crystal, space group, case, method, remark, result
gaseous Co(SiCl3), -, name: (trichlorosilyl)cobalt, ωB97M-V//ωB97X-D3(BJ), not checked against measurements; spin-contaminated, electron affinity (vertical) 1.40 eV
WC-type NbN, P-6m2, -, RPBE + Boltzmann transport with electron-phonon scattering, the same calculation in r2SCAN missed its lab check on Hall coefficients for a constant mean free path, "ordinary R_H (B ∥ a, B → 0, 295 K) 81.6 ×10⁻¹⁰ m³/C; 295 K low-field ordinary Hall coefficient (B along c, electrons negative, holes positive) 54.9 ×10⁻¹⁰ m³/C; ordinary Hall effect (OHE) coefficient averaged over orientations at 295 K (weak field, negative for electrons) 72.7 ×10⁻¹⁰ m³/C; phonon-limited Hall mobility at 295 K from direction-averaged transport coefficients 190 cm2/V·s"
β-phase Si3N4 (0001) surface with areal densities of 6.0 NH2/nm² and 6.0 NH/nm², -, "band of the rock of NH2 bonded to Si (one mode per cell) at the reacting site after the step N-HfCl3* + NH3 → N-HfCl2(NH2)* + HCl (earlier: HfCl4 binds at N-H and loses Cl as HCl), cell area 1.5 nm²", GGA-PBEsol, "not checked against measurements; the product may have lower forms; less sure, as it couples to atoms that were held", I_IR per cell (E ⊥ surface) 10 km/mol
"Ru_3 cluster on Ge(100)-(2×1) with H on both dimer atoms, one apiece", -, "minimum-energy geometry found, adsorbate–surface reaction allowed", r²SCAN+rVV10, "it reacts with the surface, and a lower structure may well be missing", "r_min(Ru-Ru) within the cluster 2.74 Å; shortest bond length to surface H 1.57 Å; sum of the Bader charges of the cluster atoms -0.13 e; net Hirshfeld spin moment of the cluster 0.0 μ_B; binding energy of the cluster to the surface, relative to the free cluster in the same frozen geometry (positive if bound) 10.12 eV"
"methylated amorphous SiO2 (a model of SiOCH), with 2.8 Si-CH3 and 1.4 OH per nm²", -, "reaction C3H9Si* + H2 → C3H10Si + H* at a full inhibitor layer of (dimethylamino)trimethylsilane (bound by SiMe3(NMe2) + H* → SiC3H9* + C2H7N; 0.7 per nm²), 1.45 nm² cell, gas at 10 Pa", transition-state theory on r²SCAN+rVV10, this method missed its lab check on layers' densities and losses; one patch of a glass that a learned potential made; the slab may have a lower form, "log10 of the net rate per site in s⁻¹ at 150 °C, ignoring competing reactions -28.3; log10 of the net rate per site in s⁻¹ at 250 °C, ignoring competing reactions -22.4; log10 of the net rate per site in s⁻¹ at 350 °C, ignoring competing reactions -18.4; log10 of the net rate per site in s⁻¹ at 450 °C, ignoring competing reactions -15.5"
aqueous-phase scission of the germanium–silicon bond in Ge(SiH3)(OH)2-SiH3 (a molecular model for SiGe) by the HF2⁻ ion, -, "no further explicit waters, etchant at 1 mol/L, associative path", r²SCAN-D4/SMD//B3LYP-D4, "this method missed its lab check; the change with temperature is unreliable; with so few waters the separated reactants lie too high, so the etchant seems too reactive; ωB97M-V's barriers for Ge and SiGe are far above those from measured etch rates", log10 of the reaction rate per bond in 1/s from the Eyring equation at 80 °C with 1 M etchant -4.9
amorphous InGaZnO4 of low density (4.75 g/cm³), -, "In atom (bonded to 5 O at 2.09 to 2.29 Å), defect-free, quenched sample 8", LAK on r²SCAN geometries, "such values missed their lab check, which had only other elements; a learned potential made the glass", ¹¹⁵In quadrupolar coupling constant C_Q 274 MHz
Nb adatom on a free-standing 1H-WS2 monolayer containing a single top-layer S vacancy, -, "adsorption from the upper side, relaxed", r²SCAN+rVV10, this method missed its lab check, atom height above the monolayer mid-plane 2.02 Å
bare NiAl(110), -, "surface Al atom (bonded to 6 Ni and 2 Al, and to 2 F and N of the adsorbate; 0.4 Å above the adsorbate-free surface's top heavy atom) beside reacted NF3 (split into N (on Al and Ni) and 3 × F (on Al)), coverage 1.08 per nm²", r²SCAN on r²SCAN+rVV10 geometries, other products may be lower, "net Bader charge of the aluminum atom in the ground state 2.16 e; QTAIM charge of Al in the presence of the core hole, including the hole's charge 1.72 e"
amorphous Al2O3 with 7.2 OH groups/nm², -, "surface Al atom (bonded to 5 O, and to O of the adsorbate; 2.1 Å below the adsorbate-free surface's top heavy atom) beside intact adsorbed CoCp(CO)2, coverage = 0.90/nm2", HSE06 ΔSCF on r²SCAN+rVV10 geometries, "its lab check passed, but had no case like this; one small patch, and a learned potential made the glass; the surface is metastable, as it has a lower form", Al 2p3/2 binding energy shift relative to the substrate peak 0.85 eV
Al/Co-terminated CoAl(110) with adsorbed PH3, -, -, detailed balance with unit sticking on rev-vdW-DF2, this method missed its lab check on binding energies, common logarithm of the desorption rate coefficient k_des in s⁻¹ at 200 °C -1.2; common logarithm of the desorption rate coefficient k_des in s⁻¹ at 300 °C 1.7; common logarithm of the desorption rate coefficient k_des in s⁻¹ at 400 °C 3.7
monoclinic HfO2(-111) hydroxylated to 2.3 bridged and 2.3 terminal OH groups/nm², -, "C atom (bonded to 3 H and Si; one of 3 alike) of intact adsorbed SiHMe3, coverage = 0.76/nm2", r²SCAN+rVV10, -, d(C–H) 1.09 Å; d(C–Si) 1.86 Å; height relative to the topmost heavy atom of the surface before adsorption 3.0 Å
"aqueous conversion of [Co(C4H4O5)(H2O)3] (octahedral, quartet, ligand bound by 1 alcohol OH and 2 carboxyl O, protonated at coordinated alcohol O) to [Co(C4H4O5)(H2O)5] (octahedral, quartet, ligand bound by 1 carboxyl O, protonated at alcohol O)", -, "balanced by liquid water; ligand, in any protonation state: L-malate", ωB97M-V/SMD//B3LYP-D4 with no outer waters, not checked against measurements, change in standard Gibbs free energy at 25 °C 12.6 kJ/mol
gas-phase dissociation ZrPhCl3⁻ → ZrPhCl2⁻ + Cl, -, -, ωB97M-V//ωB97X-D3(BJ), not checked against measurements; a ground state's spin is unsure, ΔE of dissociation at 0 K 5.27 eV
rutile SnO2, P42/mnm, "F on O's site, charge +1, atom: Sn with 5 O at 2.01 to 2.06 Å and 1 F at 2.21 Å, 2.2 Å from the defect", HSE06 ΔSCF on r²SCAN geometries, "such values missed their lab check, which had only other elements", Sn 3d core-electron binding energy shift (ΔCEBE) relative to the pristine lattice 0.76 eV
hydroxylated cubic bixbyite In2O3(111) with 3.4 bridging OH groups per nm², -, "reaction O-H* + InCp → O-In* + CpH (first ligand exchange), 1.78 nm² surface cell", r²SCAN+rVV10, -, In-O internuclear distance across the new bond in the optimized product structure 2.18 Å
gaseous AsH2(SH), -, name: (sulfanyl)arsine, ωB97X-D3(BJ), -, E_ZPE 0.699 eV; lowest normal-mode frequency (harmonic) 185 cm-1; highest harmonic frequency ω_max 2764 cm-1
gas-phase reaction Rh(acac)(cod) → Rh(CH3)(cod) + CH3C(O)CHCO, -, "acac: acetylacetonate, cod: 1,5-cyclooctadiene", transition-state theory on PBE0-D3(BJ) with Lindemann falloff, "the same calculation in ωB97M-V missed its lab check on main-group rates; the saddle lies below the separated products; a bond opens before this saddle, over an unknown barrier", "upper bound on the rate constant as log10(k/s⁻¹), 300 °C, 100 Pa N2 -6.2"
antipolar orthorhombic ZrO2 (space group Pbca) in which cerium substitutes for 6.25% of the cations by filling consecutive cation layers one at a time (layers normal to b of the polar phase), -, "no applied stress or strain, modeled with a Zr30Ce2O64 cell", DFT-LDA, not checked against measurements, energy above the polar orthorhombic phase (Pca2_1) -10.4 meV per formula unit
gas-phase reaction SiCl3(CH2CH2CH3) + Si(OH)(OSiH3)3 → SiCl2(OH)(CH2CH2CH3) + SiCl(OSiH3)3, -, second reactant: a molecular model of a lone silanol; surface modeled: silica, PBE0-D3(BJ)//ωB97X-D3(BJ), not checked against measurements, molar reaction enthalpy Δ_rH at T = 298 K -3.0 kJ/mol
gas-phase dissociative ionization e⁻ + Si(OH)(OEt)3 → Si(OEt)3 + OH⁺ + 2 e⁻, -, -, ωB97M-V//ωB97X-D3(BJ), not checked against measurements, thermochemical onset at 0 K 18.92 eV
diamond cubic elemental silicon, -, "Zn_{Si}–Cu_{i} complex, charge 0, spin 1/2, about Cs symmetry, nucleus: Si with 4 Si at 2.35 to 2.36 Å, 3.86 Å from the atom with the most spin, mean of 2 alike", r²SCAN on HSE06 geometries, the isotropic part lacks core polarization, isotropic hyperfine interaction with the ²⁹Si nucleus -12.0 MHz; axial component b of the ²⁹Si hyperfine tensor (A∥ = a + 2b) -3.62 MHz
shorted capacitor of monoclinic (P21/c) Hf0.5Zr0.5O2 (001) between Si-ended CoSi2(001) electrodes, -, "8 cation planes thick, ordered alloy, clamped to the polar phase's lattice, twofold axis a along the polar phase's long axis, fluorite-type CoSi2 strained to fit the film, abrupt single-domain model", TASK on r²SCAN+rVV10 geometries, the same calculation in HSE06 missed its lab check; the electrode is strained by up to 5.1%, Φ_Bn averaged over both interfaces 1.13 eV; hole barrier height averaged over both interfaces 4.02 eV
tetragonal GeSi3, P-4m2, "Mg_{i}, chemically ordered alloy, elemental reservoirs (Δμ_i = 0 for all species)", HSE06 hybrid DFT, a lower state may be missing; not checked against measurements, formation energy for E_F in the middle of the band gap 1.84 eV; thermodynamically stable charge state at E_F = E_VBM + E_g/2 2 e; energy of formation for net charge +2 with the electron chemical potential at the VBM 0.92 eV; energy of formation for net charge +1 with the electron chemical potential at the VBM 1.65 eV